DFT results

When the etch step *CoF + *F → CoF2(g) (the Co is an adatom, and takes F from the terrace) on Co(0001) with 10.7 F per nm² on its terrace (0.84 nm² cell) is calculated with r²SCAN+rVV10 (remark: not checked against measurements; the open-shell product is less sure), the ΔE_rxn (to separated products) is 1.80 eV, the E_des of the gaseous product is 2.20 eV and the product desorption energy from the most stable adsorption geometry found is 2.31 eV. When F on O's site in amorphous In-Ga-Zn oxide (In:Ga:Zn = 4:1:1) (at an O site originally bonded to In at 2.05 Å, In at 2.18 Å, In at 2.26 Å, In at 2.46 Å) is calculated with HSE06 (remark: a learned potential made the glass; not checked against measurements; one site in one model), the Fermi level, counted upwards from the conduction band minimum, at which the ion takes two electrons and parts into a neutral O vacancy and a distant ion (charge +1) is 1.03 eV. We ran ωB97M-V//ωB97X-D3(BJ) on the gas-phase protolysis NiCl2 + HBr → NiBrCl + HCl (remark: this method missed its lab check on transition metals' reaction enthalpies) and found that its enthalpy of reaction at 298 K is -12.6 kJ mol⁻¹, its Gibbs free energy of the products relative to the reactants at 100 °C and 1 bar is -14.1 kJ mol⁻¹, its Gibbs free energy of the products relative to the reactants at 200 °C and 1 bar is -14.5 kJ mol⁻¹, its Gibbs free energy of the products relative to the reactants at 300 °C and 1 bar is -14.8 kJ mol⁻¹ and its Gibbs free energy of the products relative to the reactants at 400 °C and 1 bar is -15.1 kJ mol⁻¹. We ran HISS + transition-state theory with r²SCAN prefactors on an O vacancy in amorphous Ga2O3 (180-atom sample no. 6) (remark: a learned potential made the glass; not checked against measurements; corrected for the glass's own relaxation) and found that its log10 diffusion coefficient (cm²/s) of the defect with charge +2 at T = 100 °C is -28.1. We ran r2SCAN on polar orthorhombic (Pca21) ZrO₂ with Sn on 6.25% of the cation sites (uniform switching through the tetragonal structure, (001) film, ε_biax = 0%, one quasirandom Zr₃₀Sn₂O₆₄ cell) (remark: the same calculation in r2SCAN+rVV10 missed its lab check; real films switch at far lower fields) and found that its intrinsic switching field from the maximum slope of the energy path, forward is 8.4 MV/cm and its E_c,int from the path's maximum slope, backward direction is 11.3 MV/cm. We ran rev-vdW-DF2 on the reaction Ru(EtCp)(dmpd)* → Ru(dmpd)* + (EtCp)* on Ru(10-15) precovered with 5.9 NH per nm² (1.69 nm² cell, dmpd: 2,4-dimethylpentadienyl) (remark: this method missed its lab check on clean surfaces' barriers; the barrier may be far too high, as the path may not begin at the reactant's lowest pose; the saddle has no imaginary mode on a rigid slab; the layer rearranges into a higher form than its reference, and a lower one may exist; the search may have missed a lower arrangement of the layer) and found that its transition-state energy referenced to the vapour-phase reactant is -1.63 eV. When a surface Si atom (bonded to F and 3 Si, and to O of the adsorbate; 1.4 Å below the adsorbate-free surface's top heavy atom) beside reacted RuO4 (split into O2Ru (on Si) and 2 × O (on Si)) on Si(100)-(2×1), with one F on each dimer atom (coverage 0.85 per nm²) is calculated with r²SCAN+rVV10 (remark: other products may be lower), the r(Si-F) is 1.61 Å, the d_min(Si–Si) is 2.36 Å, the largest bonded Si–Si distance is 2.55 Å and the surface–adsorbate Si–O bond length is 1.80 Å. We ran HSE06 on r²SCAN+rVV10 geometries on Pca2₁ Hf₀.₅Zr₀.₅O₂ with 12.5% Ga on cation sites, compensated by vacancies on 3.12% of O sites (+2% biaxial strain relative to the polar phase's (001) plane, lowest-energy orientation for this phase, one Hf₁₄Zr₁₄Ga₄O₆₂ SQS cell) (remark: not checked against measurements; the polar phase is strongly distorted) and found that its energy referenced to the polar Pca21 film is -12.7 meV per formula unit. We ran ωB97X-D3(BJ) on the entrance-channel complex of the gas-phase W(CH₃)₆ + HCOOH → W(HCOO)(CH₃)₅ + CH₄ protolysis (total electron spin 0) and found that its W–C distance (bond broken in the reaction) is 2.23 Å, its W–C Mayer BO (bond cleaved in the reaction) is 1.04, its H–O distance (bond broken in the reaction) is 0.98 Å, its H–O Mayer BO (bond cleaved in the reaction) is 0.90, its separation of the tungsten and oxygen atoms between which the reaction forms a bond is 2.43 Å and its Mayer bond order (MBO) of the W–O bond created during the reaction is 0.26. We ran harmonic transition-state theory on rev-vdW-DF2 on the surface reaction Ir(CH₂CHCH₂)(CO)₃_ads → Ir(CH₂CHCH)(CO)₃_ads + H_ads on single-crystal Ir(111) (remark: this method missed its lab check on barriers; the barrier may be far too high, as the path may not begin at the reactant's lowest pose; it probably has a faster way to split) and found that its log10(k_rev/s⁻¹) at 300 °C, per site at unit coverages is 7.4 and its log10 of the reaction probability per incident gas molecule at 300 °C is 0.0. We ran r2SCAN on Mn segregated to the coincidence interface between Mo(110) and Ru(0001) (A = 1.05 nm² per solute, coincidence lattice of 15:16 surface meshes, azimuthal rotation 24.7°, Ru strained by 3% and 0.9%) (remark: this method missed its lab check; an idealized interface, with no sites tried inside the Ru) and found that its Rice-Wang change in work of separation per solute atom, solute on the Ru fracture surface (negative if embrittling) is -0.18 eV and its change in the Griffith work of interfacial separation due to the solute (solute on the Ru fracture surface) is -0.03 J/m². When the recoil ejection of HfF from the surface of initially bare amorphous HfO₂, with O replaced by 2 F at 7.5 per nm² (outward normal recoil direction for the entire HfF unit, held by 1 Hf-O and 5 Hf-F bonds to the surface, Hf 2.21 Å below the uppermost atom, 1.19 nm² slab at 0 K) is calculated with r2SCAN (remark: not checked against measurements; a learned potential made the glass), the frozen-geometry removal energy E_rem of neutral HfF is 21.86 eV. We ran PBEsol on r²SCAN geometries on vacancy-mediated In diffusion in hexagonal Ti₂AlC (#194) (substituting for Al, as a complex with a vacant Al site) (remark: not checked against measurements; activation energies built on it missed their lab check) and found that its activation energy for migration within the (001) plane is 0.85 eV and its peak energy of the highest impurity–vacancy exchange step, measured from the most strongly bound impurity–vacancy pair is 0.72 eV. When the protolytic elimination of HCl from GeCl₃NH₂ + NH₃ to form GeCl₂(NH₂)₂ in the gas phase is calculated with ωB97X-D3(BJ), the Ge–Cl bond distance (reacting bond, first reactant) is 2.12 Å, the Mayer's bond order for the reacting germanium-chlorine bond in the first-listed reactant is 1.10, the net charge on the Ge atom in reactant 1 by Hirshfeld partitioning is 0.46 e, the reacting H-N bond distance in reactant 2 is 1.01 Å and the second-reactant Mayer bond order for the H–N bond that undergoes reaction is 1.00. We ran r2SCAN on an O atom (bonded to 1 In, 1 Ga and 2 Zn; 3.33 Å from the defect) at interstitial H (charge +1; as a hydroxyl; nearest metals In at 2.4 Å, In at 2.4 Å, Ga at 2.4 Å, Zn at 2.6 Å and Zn at 3.2 Å) in In-Ga-Zn oxide (amorphous, 3:1:2 metal atomic ratio) (remark: not checked against measurements; a learned potential made the glass; without the cell's charged background, about 0.2 eV higher per unit of positive charge; with the core hole its sign may differ) and found that its O 1s XPS binding energy shift (initial-state approximation) referenced to the mean of all O sites in the defect-free film is 0.84 eV and its initial-state O 1s core-level shift (CLS) from the same atom's binding energy in the pristine structure is 0.09 eV. When fluorine atoms randomly occupying iridium lattice sites in cubic IrAl (#221) (c = 6.1/100 per lattice site, or 12% relative to Ir sites only) is calculated with PBEsol (remark: many defects may have changed form on relaxing; not fully relaxed), the typical F–F nearest-neighbor distance is 2.98 Å, the typical shortest F–Ir distance for each F atom is 2.50 Å, the typical shortest F–Al distance for each F atom is 1.95 Å, the typical Ir–Ir nearest-neighbor distance is 2.94 Å, the typical shortest Ir–Al distance for each Ir atom is 2.55 Å and the typical Al–Al nearest-neighbor distance is 2.89 Å.